Simulation summary

1. BaCo2SbF8 (space group P-1, No. 2): r2SCAN+U mean Bader basin volume V_Bader of Ba 24.8 Å³, mean Bader basin volume V_Bader of Co 12.9 Å³, mean Bader basin volume V_Bader of Sb 15.5 Å³, mean Bader basin volume V_Bader of F 14.7 Å³
2. Sr2SnSbSe5 (space group Cmc21, No. 36): r2SCAN+rVV10 mean Bader basin volume V_Bader of Sr 20.1 Å³, mean Bader basin volume V_Bader of Sn 21.3 Å³, mean Bader basin volume V_Bader of Sb 23.9 Å³, mean Bader basin volume V_Bader of Se 33.9 Å³
3. Sr2ScMoO6 (space group P21/c, No. 14): r2SCAN+U mean Bader basin volume V_Bader of Sr 16.0 Å³, mean Bader basin volume V_Bader of Sc 8.1 Å³, mean Bader basin volume V_Bader of Mo 9.1 Å³, mean Bader basin volume V_Bader of O 13.3 Å³
4. NiV2O6 (space group Amm2): r2SCAN+U mean Bader basin volume V_Bader of Ni 10.5 Å³, mean Bader basin volume V_Bader of V 7.1 Å³, mean Bader basin volume V_Bader of O 16.5 Å³
5. LTT Pr2NiO4: r2SCAN+U mean Bader basin volume V_Bader of Pr 17.1 Å³, mean Bader basin volume V_Bader of Ni 8.0 Å³, mean Bader basin volume V_Bader of O 12.9 Å³
6. Ag2CuAlS4 (space group I-4, No. 82): r²SCAN mean Bader basin volume V_Bader of Ag 20.6 Å³, mean Bader basin volume V_Bader of Cu 13.1 Å³, mean Bader basin volume V_Bader of Al 5.3 Å³, mean Bader basin volume V_Bader of S 26.2 Å³
7. Sr3BiRhO6 (space group R-3c): r²SCAN mean Bader basin volume V_Bader of Sr 16.2 Å³, mean Bader basin volume V_Bader of Bi 19.4 Å³, mean Bader basin volume V_Bader of Rh 11.4 Å³, mean Bader basin volume V_Bader of O 13.6 Å³
8. K3Ge2I7 (space group I4/mmm, No. 139): r2SCAN+rVV10 mean Bader basin volume V_Bader of K 25.8 Å³, mean Bader basin volume V_Bader of Ge 18.2 Å³, mean Bader basin volume V_Bader of I 52.3 Å³
9. C5H14N2O7Se2V (space group P21, No. 4): r2SCAN+rVV10 mean Bader basin volume V_Bader of N 10.6 Å³, mean Bader basin volume V_Bader of H 5.1 Å³, mean Bader basin volume V_Bader of V 8.2 Å³, mean Bader basin volume V_Bader of C 8.1 Å³, mean Bader basin volume V_Bader of O 16.7 Å³, mean Bader basin volume V_Bader of Se 15.3 Å³
10. Y2ScCrS6 (space group P21/c, No. 14): r²SCAN mean Bader basin volume V_Bader of Y 14.4 Å³, mean Bader basin volume V_Bader of Sc 9.8 Å³, mean Bader basin volume V_Bader of Cr 9.6 Å³, mean Bader basin volume V_Bader of S 25.5 Å³
11. Cs2LiNbTe4 (space group Fddd, No. 70): r2SCAN+rVV10 mean Bader basin volume V_Bader of Cs 41.8 Å³, mean Bader basin volume V_Bader of Li 3.9 Å³, mean Bader basin volume V_Bader of Nb 18.3 Å³, mean Bader basin volume V_Bader of Te 54.4 Å³
12. LaYGa2Al2 (space group P-3m1, No. 164): r²SCAN mean Bader basin volume V_Bader of La 24.6 Å³, mean Bader basin volume V_Bader of Y 17.4 Å³, mean Bader basin volume V_Bader of Ga 31.8 Å³, mean Bader basin volume V_Bader of Al 16.4 Å³
13. Nb4NiGa (space group P4/mcc, No. 124): r²SCAN mean Bader basin volume V_Bader of Nb 16.7 Å³, mean Bader basin volume V_Bader of Ni 14.6 Å³, mean Bader basin volume V_Bader of Ga 16.9 Å³
14. (BrF4)(AsF6) (space group P-1, No. 2): r2SCAN+rVV10 mean Bader basin volume V_Bader of As 5.1 Å³, mean Bader basin volume V_Bader of Br 9.7 Å³, mean Bader basin volume V_Bader of F 14.5 Å³
15. PdTiTeO6 (space group P-31c): r²SCAN mean Bader basin volume V_Bader of Pd 14.8 Å³, mean Bader basin volume V_Bader of Ti 6.9 Å³, mean Bader basin volume V_Bader of Te 8.5 Å³, mean Bader basin volume V_Bader of O 12.6 Å³
16. C10H13NO (space group P1): r2SCAN+rVV10 mean Bader basin volume V_Bader of C 9.7 Å³, mean Bader basin volume V_Bader of H 6.0 Å³, mean Bader basin volume V_Bader of O 17.6 Å³, mean Bader basin volume V_Bader of N 16.9 Å³